Relaxed structures from a DFT study of randomly placed interstitial B atoms in CuAl2 (I4/mcm); 11.9 per 100 lattice sites

They can include metastable forms, forms that only their symmetry keeps from distorting, and reference structures, such as a clean host or a free molecule. Many lattices were held, and may come from another functional. Learned potentials proposed many of the starting structures, and made any amorphous part.

A periodic cell (140 Al, 25 B and 70 Cu atoms), relaxed in PBEsol with the lattice free:
235
Lattice="-12.4016 -6.1252 4.7131 -6.2082 12.0156 -5.0225 -3.3893 -9.0757 -12.3602" pbc="T T T"
Cu -9.255 2.985 -16.262
Al -8.525 -1.09 -14.895
Al -10.311 0.934 -14.939
Al -11.645 -2.026 -14.647
Cu -12.715 0.199 -13.709
Cu -9.651 -3.087 -13.612
Cu -9.283 2.918 -13.634
B -13.482 2.048 -12.911
Al -5.91 -3.953 -12.696
Al -19.638 -2.168 -12.58
Al -10.107 -0.679 -12.621
Al -11.328 2.021 -12.585
Al -14.81 -5.076 -12.477
Al -17.724 -4.105 -12.535
Al -13.728 -2.12 -12.53
Al -11.708 -4.307 -12.411
Al -16.929 -1.31 -12.435
Al -10.328 5.056 -12.376
Al -8.487 -5.003 -12.304
B -11.567 -2.211 -12.339
Al -14.881 0.558 -12.323
Al -6.765 -8.175 -12.162
Al -7.582 -1.965 -12.186
Al -8.177 1.057 -12.247
Cu -9.369 -9.122 -11.502
Cu -18.842 -6.205 -11.372
Cu -12.291 -0.349 -11.376
Cu -12.828 -6.158 -11.21
Cu -5.941 -5.893 -11.213
Cu -15.654 -3.069 -11.212
Cu -9.762 -3.075 -11.197
Cu -6.169 -0.135 -11.185
Cu -9.4 2.986 -11.172
Al -13.382 2.172 -10.632
Al -8.753 -7.087 -10.38
Al -11.668 -8.262 -10.332
Al -18.403 -8.567 -10.25
B -16.96 -7.064 -10.158
Al -19.695 -4.131 -10.175
B -15.096 1.049 -10.175
Al -13.804 -10.162 -10.134
Al -7.194 -9.761 -10.056
Al -16.811 -4.938 -10.067
Al -20.745 -1.164 -10.077
Al -14.641 -1.068 -10.105
Al -17.165 1.084 -10.064
Al -10.887 1.162 -10.063
Al -11.542 3.973 -10.119
B -6.733 -7.543 -10.03
Al -10.597 -5.249 -9.973
Al -7.443 -3.942 -9.987
Al -11.785 -2.275 -9.977
Al -17.83 -2.148 -9.96
B -8.785 1.212 -9.963
Al -4.732 -7.907 -9.917
Al -4.912 -1.923 -9.916
B -7.006 -1.795 -9.881
Al -8.963 -0.952 -9.939
Al -6.905 2.134 -9.939
Al -8.47 4.996 -9.888
Al -14.78 -7.225 -9.848
Al -13.689 -4.18 -9.812
Al -4.05 -5.068 -9.727
Cu -15.582 2.917 -9.078
Cu -9.537 -9.463 -8.983
Cu -12.491 -12.138 -8.876
Cu -18.766 -6.234 -8.929
Cu -12.594 -0.078 -8.854
B -10.242 -11.712 -8.82
Cu -15.921 -9.552 -8.816
Cu -12.569 -6.391 -8.824
Cu -6.277 -5.862 -8.776
Cu -15.732 -3.078 -8.769
Cu -6.276 -0.081 -8.758
Cu -9.455 2.86 -8.776
Cu -9.783 -3.229 -8.735
Cu -18.84 -0.094 -8.75
Cu -6.492 6.099 -8.553
Al -15.007 0.779 -7.974
Al -16.481 -13.191 -7.899
Al -7.461 -7.864 -7.877
Al -16.758 -7.326 -7.854
Al -10.476 -7.397 -7.837
Al -7.548 -2.119 -7.703
Al -8.491 0.789 -7.661
Al -13.591 3.968 -7.708
Al -10.718 4.739 -7.695
Al -14.387 -11.179 -7.601
Al -11.581 -10.197 -7.628
Al -13.501 -8.325 -7.557
B -10.655 -5.26 -7.618
Al -17.76 -4.131 -7.596
Al -19.729 -2.161 -7.589
Al -5.397 1.948 -7.551
Al -17.836 2.062 -7.598
Al -14.724 -5.697 -7.47
Al -8.435 -5.138 -7.533
B -14.044 -3.73 -7.529
Al -13.932 -1.647 -7.515
Al -16.822 -1.077 -7.532
Al -10.579 -1.023 -7.508
Al -11.48 1.934 -7.541
Al -7.333 3.811 -7.535
B -7.496 7.84 -7.507
Al -5.272 -4.066 -7.427
Al -11.931 -3.589 -7.411
B -16.499 -11.074 -7.256
Al -2.299 -5.008 -7.262
Al -4.363 -1.052 -7.312
Al -8.788 6.24 -7.208
B -13.532 1.953 -6.937
Cu -9.52 -9.146 -6.461
Cu -15.518 2.753 -6.484
Cu -15.576 -9.244 -6.442
Cu -12.325 -6.183 -6.4
Cu -9.51 -3.089 -6.35
Cu -6.337 -6.096 -6.342
Cu -15.741 -3.118 -6.346
Cu -6.514 -0.227 -6.304
Cu -18.856 -0.048 -6.328
Cu -12.687 0.098 -6.296
Cu -9.421 2.759 -6.348
Cu -12.627 5.902 -6.305
Cu -12.624 -12.185 -6.246
B -5.925 -2.387 -6.197
Cu -6.33 5.958 -6.172
Cu -9.406 8.447 -6.096
Cu -3.47 -3.02 -5.944
Al -14.983 5.003 -5.353
B -11.372 7.613 -5.309
Al -14.587 -7.189 -5.182
Al -8.352 -7.105 -5.208
Al -16.576 -5.237 -5.19
Al -10.359 -5.232 -5.167
Al -13.644 -4.035 -5.206
Al -7.268 -3.924 -5.205
Al -16.796 0.919 -5.208
Al -4.494 1.046 -5.192
Al -19.793 1.947 -5.156
Al -13.583 -10.075 -5.075
Al -17.682 -1.956 -5.116
Al -11.676 -1.993 -5.059
Al -14.82 -0.979 -5.072
Al -10.474 0.813 -5.079
Al -7.392 1.891 -5.136
Al -11.055 4.058 -5.072
Al -8.145 4.619 -5.056
Al -11.599 -8.157 -4.978
Al -8.571 -1.062 -5.048
Al -5.401 3.867 -4.965
Al -7.065 8.113 -5.019
Al -4.246 -5.2 -4.94
Al -13.536 2.408 -4.827
B -13.047 4.513 -4.771
Al -2.595 -0.945 -4.63
Al -9.652 6.651 -4.482
Al -5.22 -2.05 -4.209
Cu -12.641 -6.068 -3.977
Cu -9.496 -3.121 -3.952
Cu -16.041 3.051 -4.023
Cu -15.641 -9.186 -3.875
Cu -6.375 -6.055 -3.862
Cu -15.719 -3.129 -3.932
Cu -12.093 6.215 -3.905
Cu -6.58 -0.015 -3.819
Cu -12.755 0.137 -3.838
Cu -9.37 2.854 -3.826
Cu -3.294 2.939 -3.799
Cu -6.334 5.996 -3.738
Cu -9.027 9.058 -3.697
Cu -3.122 -3.298 -3.486
B -4.458 -0.076 -3.389
B -17.658 4.24 -3.265
B -10.22 -4.865 -2.896
Al -15.16 0.772 -2.94
Al -10.075 -7.024 -2.781
Al -14.829 -5.174 -2.781
Al -14.048 7.236 -2.795
B -12.048 -7.794 -2.677
Al -8.107 -4.85 -2.667
Al -12.074 -3.87 -2.742
Al -13.795 -1.926 -2.691
Al -16.82 -1.202 -2.655
Al -10.611 -0.998 -2.742
Al -11.288 1.909 -2.663
Al -5.425 1.979 -2.672
Al -17.733 2.046 -2.614
Al -7.334 3.949 -2.577
Al -13.229 4.122 -2.634
Al -4.435 4.815 -2.557
Al -15.84 5.143 -2.554
Al -14.101 -8.017 -2.511
Al -5.33 -4.147 -2.497
Al -7.472 -2.033 -2.501
Al -8.498 0.843 -2.521
Al -2.122 1.029 -2.516
B -13.421 1.924 -2.507
Al -10.234 4.979 -2.484
Al -11.372 8.217 -2.509
Al -1.068 -2.027 -2.431
Al -3.505 -1.258 -1.911
Cu -9.752 -3.12 -1.552
Cu -12.833 -6.109 -1.545
Cu -15.739 -3.145 -1.5
Cu -5.714 -0.252 -1.529
Cu -15.242 2.869 -1.539
Cu -12.696 0.053 -1.408
Cu -12.267 5.998 -1.39
Cu -9.404 2.943 -1.346
Cu -3.397 2.854 -1.317
Al -11.642 -8.109 -0.494
Al -10.632 -5.166 -0.501
B -5.179 1.777 -0.473
B -6.967 -1.561 -0.368
Al -9.04 -0.991 -0.362
Al -13.669 -4.096 -0.33
Al -7.311 -3.774 -0.28
Al -11.726 -2.071 -0.268
Al -14.731 -1.076 -0.254
Al -16.648 0.903 -0.306
Al -17.42 3.831 -0.298
B -8.864 1.142 -0.235
Al -7.157 2.276 -0.248
Al -10.909 1.128 -0.054
Al -13.365 2.128 -0.107
Al -1.621 -1.075 0.027
Al -4.96 -2.224 0.115
Cu -12.713 -6.209 0.857
Cu -9.656 -3.276 0.968
Cu -12.684 -0.042 1.127
Al -7.56 -1.831 1.718
Al -11.872 -4.007 1.855
Al -13.71 -2.193 2.13
B -9.974 -4.75 2.578
Cu -11.865 -6.112 3.235

A periodic cell (140 Al, 25 B and 70 Cu atoms), relaxed in PBEsol with the lattice free:
235
Lattice="-3.0932 -3.0155 -12.2217 -3.1371 -15.0316 2.4442 -15.7334 3.0253 2.5088" pbc="T T T"
Cu -6.416 -6.026 -11.077
Cu -9.366 -2.946 -11.024
Cu -3.147 -3.119 -10.933
Al -5.818 -14.28 -10.033
Al -5.289 -8.057 -9.973
Al -5.579 -2.713 -10.01
Al -10.069 -11.491 -9.883
Al -4.116 -5.189 -9.938
Al -10.425 -4.952 -9.909
Al -11.6 -1.975 -9.866
Al -7.265 -9.995 -9.787
B -11.173 -9.723 -9.838
B -7.629 -2.273 -9.785
Al -8.235 -13.204 -9.697
Al -11.391 -7.649 -9.653
Al -8.476 -7.033 -9.68
Al -7.708 -4.413 -9.677
Al -14.804 -0.788 -9.739
Al -7.478 -16.224 -9.627
Al -13.606 -3.851 -9.607
Al -14.586 -6.904 -9.508
Cu -6.105 -5.982 -8.655
Cu -6.079 -12.177 -8.61
Cu -9.381 -9.198 -8.638
Cu -18.77 -6.123 -8.573
Cu -3.555 -2.971 -8.608
Cu -9.471 -2.638 -8.641
Cu -12.24 -12.285 -8.464
Cu -12.361 -5.777 -8.492
Cu -15.903 -2.863 -8.466
Cu -9.382 -15.23 -8.422
Cu -15.228 -9.054 -8.4
Al -17.924 -9.793 -7.628
Al -11.777 -15.482 -7.538
Al -16.418 -12.851 -7.465
Al -7.016 -8.171 -7.534
B -9.014 -7.427 -7.492
Al -9.02 -5.259 -7.459
B -7.048 -4.438 -7.484
Al -11.315 -3.769 -7.464
Al -8.194 -11.147 -7.406
Al -11.283 -10.215 -7.426
Al -20.038 -7.939 -7.371
Al -4.28 -7.165 -7.43
Al -15.301 -5.064 -7.362
B -13.353 -4.168 -7.35
Al -7.308 -2.191 -7.439
Al -7.228 -13.966 -7.285
Al -10.13 -13.053 -7.322
Al -14.046 -11.099 -7.346
B -16.096 -10.759 -7.257
Al -5.246 -10.098 -7.316
Al -17.944 -4.049 -7.292
Al -13.789 -2.007 -7.294
Al -10.517 -0.809 -7.258
Al -20.416 -13.844 -7.209
B -18.368 -13.611 -7.175
Al -17.102 -7.195 -7.211
B -7.438 -16.094 -7.122
B -14.973 -7.206 -7.147
Al -16.791 -0.871 -7.129
Al -5.243 -16.059 -7.033
Al -13.245 -8.455 -6.971
Al -5.03 -3.909 -6.966
Al -13.745 -13.96 -6.945
B -19.893 -10.087 -6.9
Al -10.966 -7.053 -6.74
Cu -2.414 -2.997 -6.426
Cu -13.264 -6.044 -6.285
Cu -9.328 -9.157 -6.212
Cu -6.204 -6.005 -6.226
Cu -15.824 -15.127 -6.064
Cu -6.161 -12.053 -6.098
Cu -19.003 -6.085 -6.085
Cu -9.525 -2.818 -6.143
Cu -9.098 -15.147 -6.021
Cu -12.287 -12.087 -5.983
Cu -19.205 -11.976 -5.998
Cu -15.806 -8.979 -6.037
Cu -16.004 -2.966 -5.961
Cu -12.672 -0.141 -5.991
Al -8.354 -7.04 -5.194
Al -7.754 -4.239 -5.184
Al -16.807 -11.051 -5.083
Al -17.856 -13.994 -5.026
Al -13.567 -4.021 -4.971
Al -18.273 -2.217 -5.025
Al -15.875 0.739 -4.999
Al -11.019 -14.002 -4.866
Al -8.268 -12.951 -4.868
B -5.137 -10.066 -4.887
Al -7.349 -10.006 -4.937
Al -5.314 -7.904 -4.929
Al -16.924 -5.066 -4.861
Al -10.514 -4.89 -4.923
Al -5.13 -13.929 -4.837
Al -10.263 -11.121 -4.788
Al -13.816 -10.268 -4.759
Al -3.622 -4.994 -4.817
B -5.627 -4.368 -4.848
Al -11.543 -2.142 -4.836
Al -8.316 -0.967 -4.843
B -4.988 -16.036 -4.733
B -13.101 -13.735 -4.743
Al -19.765 -9.947 -4.709
Al -11.799 -8.603 -4.66
Al -14.904 -6.931 -4.744
Al -5.791 -2.279 -4.693
B -4.197 -0.891 -4.66
Al -7.211 -16.127 -4.585
Al -15.107 -13.019 -4.635
Al -17.799 -8.081 -4.609
Al -14.219 -1.37 -4.629
B -16.386 -1.281 -4.62
B -10.443 -7.017 -4.54
Cu -12.508 -6.078 -3.807
Cu -6.495 -6.011 -3.777
Cu -3.067 -2.781 -3.837
Cu -6.178 -11.946 -3.673
Cu -3.393 -9.04 -3.75
Cu -9.386 -8.922 -3.745
Cu -9.421 -2.976 -3.667
Cu -9.322 -15.218 -3.615
Cu -18.786 -12.052 -3.609
Cu -12.409 -12.092 -3.555
Cu -15.673 -9.098 -3.56
Cu -19.023 -6.033 -3.635
Cu -15.569 -3.079 -3.538
Cu -12.285 -0.197 -3.413
Al -13.545 -8.086 -2.664
Al -4.309 -6.864 -2.553
Al -5.308 -3.985 -2.602
B -11.277 -2.114 -2.57
Al -5.154 -15.864 -2.501
Al -13.509 -14.097 -2.454
Al -8.35 -10.972 -2.453
Al -5.42 -9.858 -2.48
Al -7.353 -7.997 -2.455
Al -16.596 -6.49 -2.502
Al -17.885 -4.037 -2.526
Al -1.121 -1.906 -2.487
Al -7.28 -13.798 -2.419
Al -10.255 -12.939 -2.404
Al -4.13 -12.913 -2.355
Al -17.321 -10.543 -2.352
Al -11.438 -10.012 -2.36
Al -8.482 -4.997 -2.435
Al -11.564 -4.207 -2.402
Al -7.291 -2.003 -2.367
Al -4.075 -0.879 -2.382
Al -9.932 -0.514 -2.429
Al -14.56 -11.141 -2.25
Al -19.404 -8.571 -2.297
B -17.275 -8.444 -2.295
Al -10.372 -6.931 -2.349
Al -2.202 -5.041 -2.33
Al -16.595 -0.991 -2.334
Al -14.63 0.938 -2.257
Al -14.47 -4.916 -2.185
Al -16.457 -13.167 -2.147
Al -13.484 -2.138 -2.044
Cu -3.384 -8.884 -1.317
Cu -6.424 -5.93 -1.31
Cu -3.243 -3.006 -1.323
Cu -9.464 -2.92 -1.258
Cu -9.214 -14.998 -1.212
Cu -18.736 -12.145 -1.166
Cu -6.258 -11.948 -1.199
Cu -9.372 -8.961 -1.235
Cu -6.19 0.066 -1.23
Cu -12.46 -11.961 -1.148
Cu -15.475 -8.976 -1.056
Cu -12.48 -6.159 -1.145
Cu -15.972 -3.072 -1.131
Cu -12.648 0.107 -1.025
B -13.356 -8.065 -0.552
Al -4.307 -10.945 -0.074
Al -7.257 -9.955 -0.058
Al -17.839 -8.006 -0.126
Al -5.401 -7.95 -0.103
Al -4.682 -4.848 -0.054
Al -7.401 -3.856 -0.061
Al -5.38 -2.035 -0.133
Al -11.114 -1.654 -0.08
Al -2.144 -1.036 -0.122
Al -5.233 -14.01 0.026
Al -11.185 -13.818 0.002
Al -8.328 -12.902 0.024
Al -10.29 -11.051 -0.043
Al -8.428 -6.901 -0.003
Al -2.246 -6.887 -0.033
Al -10.345 -4.999 0.016
Al -17.216 -4.936 -0.017
B -2.612 -4.732 -0.042
Al -15.122 -0.859 0.023
Al -8.352 -0.825 -0.026
Al -14.589 -12.991 0.109
Al -11.293 -8.039 0.091
B -15.081 -4.751 0.051
Al -10.444 1.098 0.124
Al -13.106 -3.899 0.232
B -13.203 -1.71 0.194
Al -16.584 -11.115 0.265
Al -13.556 -10.017 0.284
Al -14.884 -6.86 0.335
Cu -3.379 -8.879 1.144
Cu -18.895 -11.948 1.249
Cu -9.265 -9.037 1.229
Cu -6.424 -5.973 1.193
Cu -6.254 -12.066 1.282
Cu -12.426 -11.962 1.281
Cu -15.665 -3.13 1.251
Cu -9.472 -2.893 1.267
Cu -16.04 -8.891 1.371
Cu -12.215 -5.97 1.378
Cu -12.565 0.107 1.357
Al -8.28 -11.134 2.333
Al -7.291 -14.14 2.449
B -13.113 -10.177 2.45
Al -18.077 -9.902 2.411
Al -17.282 -6.878 2.416
Al -14.585 -5.109 2.382
Al -13.592 -2 2.403
Al -16.835 -12.904 2.518
Al -10.384 -12.94 2.46
Al -11.031 -10.112 2.503
B -15.242 -7.209 2.475
Al -10.213 -6.962 2.465
Al -16.401 -0.94 2.49
Al -14.736 1.09 2.461
Al -13.291 -8.026 2.648
Al -15.085 -10.869 2.834
Cu -18.966 -11.996 3.712
Cu -12.5 -11.926 3.68
Cu -16.197 -8.759 3.813

A periodic cell (140 Al, 25 B and 70 Cu atoms), relaxed in PBEsol with the lattice free:
235
Lattice="12.0145 -6.1475 0.0232 -3.0393 -9.3384 12.2948 -3.1118 -9.3904 -12.352" pbc="T T T"
Cu 8.757 -15.172 -10.915
Al 2.062 -11.753 -10.098
Al 4.024 -13.528 -9.865
B -1.676 -11.762 -9.761
Al 6.774 -14.578 -9.555
B 1.369 -9.831 -9.58
Al -0.792 -9.859 -9.434
Cu 6.142 -12.141 -8.768
Cu -0.027 -12.584 -8.668
Cu 3.018 -15.46 -8.573
Cu 8.825 -15.418 -8.403
Al -1.384 -14.525 -7.45
B 0.697 -14.253 -7.478
Al -2.075 -11.467 -7.526
Al 5.079 -14.346 -7.389
Al 2.463 -13.132 -7.435
Al 8.263 -12.886 -7.435
Al 4.174 -11.198 -7.421
Al 1.052 -10.336 -7.418
Al 6.92 -16.803 -7.333
Al 6.962 -10.187 -7.282
B -1.63 -6.644 -7.326
B 7.207 -14.704 -7.032
Al -3.848 -13.303 -7.024
Al -1.069 -8.659 -6.953
Cu -0.005 -12.482 -6.265
Cu 5.686 -18.632 -6.24
Cu 3.4 -15.644 -6.183
Cu 6.08 -12.372 -6.166
Cu 2.975 -9.329 -6.124
Cu 0.036 -5.839 -6.117
Cu 8.831 -15.716 -5.982
Al 2.437 -18.012 -5.411
Al 1.083 -14.459 -5.194
Al -2.031 -6.834 -5.074
B 0.89 -16.623 -4.983
Al 2.084 -11.478 -5.006
Al 6.87 -8.231 -5.018
B 1.614 -6.812 -4.95
Al 7.946 -17.8 -4.88
Al -1.241 -10.931 -4.873
Al 5.021 -10.214 -4.931
Al 0.743 -8.761 -4.909
Al 3.812 -7.189 -4.911
Al -1.248 -16.704 -4.754
Al -1.839 -13.679 -4.838
Al 3.996 -13.532 -4.831
Al 7.962 -11.281 -4.835
Al -0.96 -3.858 -4.804
Al 6.963 -14.54 -4.731
B -3.953 -13.842 -4.71
B -1.428 -8.844 -4.736
Al 5.105 -16.719 -4.616
Cu 6.048 -19.118 -3.889
Cu 2.758 -15.877 -3.932
Cu 0.088 -12.635 -3.707
Cu 5.887 -12.283 -3.717
Cu 2.892 -9.374 -3.703
Cu 8.931 -9.297 -3.66
Cu 0.027 -6.03 -3.737
Cu -3.193 -15.653 -3.645
Cu -3.013 -9.727 -3.603
Al 3.296 -18.323 -2.801
Al 0.783 -16.525 -2.686
Al 1.537 -20.404 -2.58
Al 2.132 -13.642 -2.642
Al -0.971 -8.366 -2.586
Al 1.978 -7.201 -2.619
Al 3.856 -5.215 -2.556
Al 1.005 -4.099 -2.556
Al 4.772 -20.78 -2.517
Al 7.011 -17.033 -2.461
Al 5.404 -14.892 -2.511
Al -4.021 -13.565 -2.471
B 4.24 -13.157 -2.504
Al 10.025 -11.268 -2.455
Al 0.992 -10.464 -2.527
Al 4.908 -8.269 -2.536
Al 10.909 -8.237 -2.468
Al 7.708 -7.477 -2.5
Al -2.27 -17.841 -2.387
Al -5.015 -16.849 -2.441
B 7.559 -14.951 -2.37
Al -1.064 -14.653 -2.379
Al 8.032 -12.916 -2.423
Al 3.983 -11.077 -2.42
Al 6.892 -10.233 -2.42
B 4.75 -16.915 -2.302
Al -2.04 -11.774 -2.305
B 1.355 -18.426 -1.917
Cu 3.045 -15.779 -1.469
Cu 2.757 -22.081 -1.353
Cu -0.026 -6.197 -1.355
Cu 5.682 -18.769 -1.339
Cu 0.198 -12.556 -1.28
Cu 5.894 -6.255 -1.317
Cu -3.179 -15.633 -1.228
Cu 5.86 -12.232 -1.244
Cu -2.899 -9.645 -1.199
Cu 8.962 -9.337 -1.179
Cu 2.944 -9.248 -1.223
Cu 2.843 -3.051 -1.195
B 0.633 -2.473 -1.192
Cu -0.358 -19.099 -0.963
Al 4.903 -22.872 -0.377
Al 0.953 -14.672 -0.363
Al -0.543 -10.046 -0.323
Al 6.769 -20.829 -0.196
Al -1.122 -16.66 -0.154
Al 7.032 -14.657 -0.216
Al 3.918 -13.49 -0.224
Al -2.061 -7.244 -0.196
Al 3.666 -19.897 -0.089
Al 4.974 -16.614 -0.05
Al -2.125 -13.597 -0.091
Al 3.919 -7.212 -0.078
Al 2.032 -5.267 -0.118
Al 7.91 -5.315 -0.061
Al 4.86 -4.418 -0.096
Al -0.805 -3.885 -0.132
Al 1.936 -17.737 0.049
B -2.216 -11.407 -0.027
Al 7.928 -11.382 0.049
Al 6.956 -8.249 -0.001
Al 1.086 -8.02 -0.032
Al 0.825 -21.084 0.092
Al -4.232 -17.577 0.1
Al 2.026 -11.405 0.052
Al 5.018 -10.197 0.121
Al 9.928 -7.126 0.076
Al 7.631 -17.701 0.16
Al -2.262 -19.268 0.586
Al 1.234 -1.613 0.599
Cu 2.91 -15.486 0.984
Cu 2.905 -22.113 1.072
Cu 5.961 -12.762 1.096
Cu -0.3 -12.186 1.077
Cu -0.171 -6.05 1.086
Cu 5.639 -18.956 1.209
Cu -3.081 -15.568 1.181
Cu -2.616 -9.443 1.151
Cu 2.96 -9.233 1.246
Cu 9.185 -9.144 1.227
Cu 5.968 -6.156 1.237
Cu 3.056 -3.234 1.218
Cu -0.024 -18.347 1.428
Al 5.145 -21.487 1.946
Al 0.552 -15.898 1.94
Al 8.142 -13.713 2.169
Al 3.859 -11.8 2.216
Al 2.023 -19.665 2.261
Al 6.821 -16.058 2.273
Al -4.367 -13.923 2.284
Al 1.694 -13.367 2.27
B 7.43 -11.772 2.268
Al -2.504 -11.696 2.282
Al 9.695 -11.357 2.327
Al 6.79 -9.751 2.325
Al -0.887 -8.054 2.346
Al 1.036 -4.404 2.339
B 7.396 -18.035 2.362
Al 3.834 -17.522 2.373
Al 1.007 -10.188 2.385
Al 1.903 -7.064 2.441
Al 8.062 -7.127 2.373
Al 4.683 -14.594 2.519
Al -1.24 -14.19 2.507
B 4.591 -9.835 2.502
Al 11.163 -8.086 2.528
Al 3.967 -5.183 2.524
Al -1.892 -17.076 2.641
Al 4.75 -7.755 2.554
B 4.225 -19.69 2.746
B 1.66 -17.541 2.667
Al -4.841 -16.698 2.801
B -1.102 -10.136 2.865
Cu 2.543 -15.612 3.464
Cu 5.92 -12.735 3.548
Cu -0.248 -12.065 3.556
Cu -2.899 -9.276 3.612
Cu 5.798 -18.489 3.655
Cu 9.12 -9.238 3.678
Cu 2.903 -9.003 3.748
Cu -0.262 -6.049 3.714
Cu 0.001 -18.438 3.798
Cu -3.025 -15.294 3.794
Al 7.661 -11.266 4.508
B 9.796 -11.297 4.537
Al 7.869 -17.403 4.732
Al 3.353 -13.161 4.748
Al 4.899 -10.366 4.693
Al 6.966 -8.28 4.716
Al 7.191 -14.541 4.838
Al 0.75 -14.288 4.763
Al 4.853 -16.459 4.858
B 5.106 -14.299 4.908
Al -2.144 -13.084 4.937
Al 1.879 -11.003 4.914
Al -2.043 -7.339 4.895
Al 7.17 -20.049 5.025
Al 1.977 -17.608 4.984
Al 0.935 -8.115 5.003
Al -0.97 -16.345 5.138
Al -0.926 -10.102 5.092
Al 3.969 -7.026 5.107
Cu 2.745 -15.455 5.994
Cu 5.919 -12.512 5.98
Cu -0.019 -12.206 6.052
Cu 5.916 -18.388 6.188
Cu -3.061 -9.359 6.169
Cu 3.109 -9.122 6.301
Cu 0.015 -6.202 6.312
Al 9.55 -11.625 6.785
Al 4.891 -14.593 7.195
Al -0.993 -14.1 7.246
Al 3.906 -11.411 7.187
Al 1.973 -13.353 7.288
Al 7.005 -10.691 7.34
Al 6.894 -16.492 7.441
Al 7.93 -13.535 7.364
Al -2.06 -11.291 7.397
Al -1.005 -8.352 7.402
Al 0.971 -10.245 7.466
Cu 2.813 -15.561 8.45
Cu 5.922 -12.696 8.515
Cu -0.007 -12.35 8.567
Cu 8.852 -15.427 8.728
Cu 2.954 -9.427 8.824
B 7.938 -13.503 9.647
Al 3.808 -13.624 9.695
Al -1.067 -10.35 9.806
Al 6.5 -15.015 9.881
Al 1.916 -11.601 9.863
Cu -3.033 -9.552 11.219
B 1.73 -11.636 12.128
